compound, case, functional, remark, transition level below conduction band (+1/-1) [eV]
nitrogen incorporated in place of oxygen in the amorphous InGaZnO4 network, "O site coordinated by one Zn (1.97 Å), one Ga (2.01 Å) and two In (2.11, 2.54 Å) in the pristine host", HSE06 (relaxed in HSE06), "a learned potential made the glass; not checked against measurements, and a related check on crystals missed; the RPA puts such levels lower in energy; one site in one model", 0.89